Simulation summary

Q: What does r²SCAN give for a near-interface Ga dangling bond with three N back-bonds at SiO<sub>2</sub> on both polar faces of GaN (0.6 Å deep in GaN, interface 1, Ga-face (0001) GaN/SiO<sub>2</sub>) (remark: one site in one model; the same calculation in HSE06 failed its lab check on Si and SiC)?
A: The defect effective U parameter centered on charge state 0 is 0.67 eV.

Task: estimate the optB88-vdW//r²SCAN+rVV10 result for the reaction C5H7O2* + H* → Hacac at a full inhibitor layer of acetylacetone (enol) (bound by Hacac + OH* → C5H7O2* + H2O; 2.0 per nm²) on amorphous TiO<sub>2</sub> with 4.1×10¹⁴ OH/cm² (simulation cell cross-section 1.46 nm²) (remark: r2SCAN+rVV10 missed its lab check on layers' densities and losses; one patch of a glass that a learned potential made).
Answer: ΔE<sub>r</sub> (products adsorbed on the surface) 0.20 eV, reaction energy with products at infinite separation 1.81 eV and byproduct desorption energy, E<sub>des</sub> 1.61 eV

Task: estimate the r²SCAN + transition-state theory result for a-InGaZnO<sub>4</sub> containing one V_O (cooling rate = 3 K/ps) (remark: a learned potential made the glass; not checked against measurements).
Answer: sample-to-sample standard deviation of the diffusion activation energy, charge +2, 100–400 °C 0.34 eV

Task: estimate the CCSD(T)//ωB97X-D3(BJ) result for the metathesis reaction WCl<sub>6</sub> + Si<sub>2</sub>H<sub>6</sub> → WHCl<sub>5</sub> + SiH<sub>3</sub>SiH<sub>2</sub>Cl in the gas phase (remark: not checked against measurements; part of the path wasn't followed, so the barrier may be higher; its basis overbinds saddles with such heavy atoms, so the barrier is probably too low).
Answer: Δ‡H at 298 K (singlet PES, referenced to separated reactants) 77.5 kJ/mol